We ran HSE06 hybrid DFT on an iron substitutional on aluminum (FeAl) in aluminium nitride (charge +1, spin 2, about C3v symmetry, nucleus: N with 1 Fe at 1.89 Å and 3 Al at 1.95 Å, 1.89 Å from the atom with the most spin) and found that its atomic p spin population ρ_p (PAW sphere) is -0.143 electrons.